{"compound": "TiMo3", "space_group": "Fm-3m", "system": "+3% biaxial strain in the (111) plane, other dimensions held", "method": "DFT-r2SCAN", "mean distance to the nearest neighbour [Å]": 2.725, "shortest distance from Ti to its first shell of neighbours [Å]": 2.730, "longest distance from Ti to its first shell of neighbours [Å]": 2.798}
{"compound": "orthorhombic MnPd2", "space_group": "Cmcm", "system": "constrained to the MnFe2 lattice", "method": "DFT-PBEsol", "mean distance to the nearest neighbour [Å]": 2.381, "mean distance from the Pd site to its 12 nearest neighbours [Å]": 2.416}
{"compound": "orthorhombic BaSrRu2O6", "space_group": "Imm2", "system": "+1.5% strain along [001], no Poisson relaxation", "method": "DFT-r2SCAN", "mean distance to the nearest neighbour [Å]": 2.128, "shortest distance from Sr to its first shell of neighbours [Å]": 2.584, "longest distance from Sr to its first shell of neighbours [Å]": 3.157}
{"compound": "orthorhombic NiPdZn10", "space_group": "Imm2", "system": "+2.25% strain along [010], no Poisson relaxation", "method": "DFT-r2SCAN", "mean distance to the nearest neighbour [Å]": 2.636, "shortest distance from Zn to its first shell of neighbours [Å]": 2.625, "longest distance from Zn to its first shell of neighbours [Å]": 2.805}
{"compound": "tetragonal Ca3Cu2O4Cl2", "space_group": "I4/mmm", "system": "under biaxial strain of +2% in the (100) plane, other dimensions fixed", "method": "DFT-r2SCAN", "mean distance to the nearest neighbour [Å]": 2.243, "shortest distance from O to its first shell of neighbours [Å]": 1.925, "longest distance from O to its first shell of neighbours [Å]": 1.963}
{"compound": "orthorhombic Pd2Pt4Ge3", "space_group": "Amm2", "system": "+2% strain along [010], no Poisson relaxation", "method": "DFT-r2SCAN", "mean distance to the nearest neighbour [Å]": 2.506, "shortest distance from Ge to its first shell of neighbours [Å]": 2.448, "longest distance from Ge to its first shell of neighbours [Å]": 2.882}
{"compound": "TiMoS2Te2", "space_group": "P-6m2", "system": "on the lattice of HfMoS2Te2", "method": "rev-vdW-DF2", "mean distance to the nearest neighbour [Å]": 2.619, "mean distance from the Ti site to its 6 nearest neighbours [Å]": 2.504}
{"compound": "orthorhombic GaAl5SbAs5", "space_group": "Pmm2", "system": "[100]–[010] shear strain: +3%", "method": "DFT-HSE06", "mean distance to the nearest neighbour [Å]": 2.482, "shortest distance from Al to its first shell of neighbours [Å]": 2.468, "longest distance from Al to its first shell of neighbours [Å]": 2.611}
{"compound": "rhombohedral Cd2AuZn3", "space_group": "R-3m", "system": "under biaxial strain of +2% in the (0001) plane, other dimensions fixed", "method": "DFT-r2SCAN", "mean distance to the nearest neighbour [Å]": 2.766, "shortest distance from Cd to its first shell of neighbours [Å]": 3.061, "longest distance from Cd to its first shell of neighbours [Å]": 3.306}
{"compound": "Ti3Pt4Bi4", "space_group": "I-42m", "system": "+2% biaxial strain in the (100) plane, other dimensions held", "method": "DFT-HSE06", "mean distance to the nearest neighbour [Å]": 2.695, "shortest distance from Pt to its first shell of neighbours [Å]": 2.631, "longest distance from Pt to its first shell of neighbours [Å]": 2.816}
{"compound": "MnAg9Au2", "space_group": "P4/mmm", "system": "on the lattice of MnPd9Au2", "method": "DFT-PBEsol", "mean distance to the nearest neighbour [Å]": 2.739, "mean distance from the Ag site to its 12 nearest neighbours [Å]": 2.759}
{"compound": "trigonal MgZn7S7Se", "space_group": "P3m1", "system": "constrained to the CdZn7S7Se lattice", "method": "DFT-r2SCAN", "mean distance to the nearest neighbour [Å]": 2.363, "mean distance from the Mg site to its 4 nearest neighbours [Å]": 2.477}
{"compound": "tetragonal YPd5Se", "space_group": "P4/mmm", "system": "+3% strain along [001], no Poisson relaxation", "method": "DFT-r2SCAN", "mean distance to the nearest neighbour [Å]": 2.693, "shortest distance from Pd to its first shell of neighbours [Å]": 2.603, "longest distance from Pd to its first shell of neighbours [Å]": 2.934}
{"compound": "CuFeO2", "space_group": "P63/mmc", "system": "spins up-up-down-down", "method": "DFT-PBEsol", "mean distance to the nearest neighbour [Å]": 1.864}
{"compound": "monoclinic NaAlAs", "space_group": "C2/m", "system": "constrained to the NaInAs lattice", "method": "DFT-r2SCAN", "mean distance to the nearest neighbour [Å]": 2.716, "mean distance from the Al site to its 4 nearest neighbours [Å]": 2.669}
{"compound": "cubic FeAl", "space_group": "Pm-3m", "system": "under biaxial strain of +1.6% in the (111) plane, other dimensions fixed", "method": "DFT-PBEsol", "mean distance to the nearest neighbour [Å]": 2.464, "shortest distance from Al to its first shell of neighbours [Å]": 2.464, "longest distance from Al to its first shell of neighbours [Å]": 2.499}